DFT results

Within r²SCAN + Landauer transport, Cl at the Σ3 (111)[1-10] symmetric tilt grain boundary in bcc Mo (substituting for Mo, 5.82 solute atoms per nm²) (remark: this method missed its lab check on pure metals' clean boundaries; the solute changed the boundary's structure; may not be converged) is found to have an increase in resistance-area product over the clean boundary of 0.525 fΩ m², a RA product of 1.31 fΩ m², an average probability of electron reflection of 61.4 % and a ballistic Landauer conductance per unit area of 0.4678 ×10¹⁵ S/m².